Simulation summary

| Compound | Symmetry | System | Theory | Remark | Result |
|---|---|---|---|---|---|
| SrPt2Zn3 | P6/mmm | - | r2SCAN+SOC | - | enthalpy of formation -0.64 eV per atom |
| Co2CrS4 | P-42m | - | rVV10 | - | cell volume per atom 19.0 Å^3/atom |
| tetragonal LaYAuZn | P4mm | - | HSE | - | lowest optical phonon frequency at Γ (imaginary shown as negative) 65.06 cm⁻¹ |
| cubic Sc3MgO | Pm-3m | - | SevenNet-l3i5 (machine-learned potential) | - | B0 101 GPa |
| tetragonal SrLa2S2F4 | I4/mmm | +1% biaxial strain in the (001) plane | GGA-PBEsol | without LO-TO splitting | highest phonon wavenumber at q = 0 (without LO–TO splitting) 373 cm⁻¹ |
| hexagonal ZrNiP | P-6m2 | - | GGA-PBEsol | - | mean ρ0 × λ over crystal directions 10.94 10⁻¹⁶ Ω m²; ρλ figure of merit for basal-plane transport 11.87 10⁻¹⁶ Ω m²; c-axis resistivity scaling figure of merit (ρ0λ) 9.466 10⁻¹⁶ Ω m²; ν (Hill average) 0.265; aggregate compressional wave velocity VP 6.896 km s⁻¹; transverse sound velocity vt of the polycrystalline aggregate 3.901 km s⁻¹ |
| tetragonal carbon dioxide (CO2) | P4_2/mnm | at 2 GPa | HSE06+D3 | - | lowest optical phonon frequency at Γ (imaginary shown as negative) 114.3 cm⁻¹ |
| SrMgSe2 | R3m | on the lattice of CaMgSe2 | HSE12s | - | calculated direct band gap 3.388 eV |
| trigonal Sc3GaAl2N6 | P-3m1 | - | r²SCAN | - | lowest optical phonon frequency at Γ (imaginary shown as negative) 99.58 cm⁻¹; κl,avg (300 K) 11.36 W m⁻¹ K⁻¹; κL perpendicular to c at 300 K 12.91 W m⁻¹ K⁻¹; κL,c(300 K) 8.259 W m⁻¹ K⁻¹; κl,avg (300 K, no isotope scattering) 11.40 W m⁻¹ K⁻¹ |
| tetragonal RbK2H2F | I4/mmm | -0.75% biaxial strain in the (001) plane | GGA-PBEsol | - | E_strain 0.371 meV per atom; avg. in-plane stress (+ = tension) -0.369 GPa |
| Sn4SiGe5 | R3m | at 1 GPa | GGA-PBEsol | - | calculated bandgap 0.00 eV |
| trigonal SnZr3STe7 | P3m1 | -1.2% biaxial strain in the (0001) plane | HSE | - | density of states N(E) averaged over approximately EF ± 0.4 eV 0.189 states/eV per atom |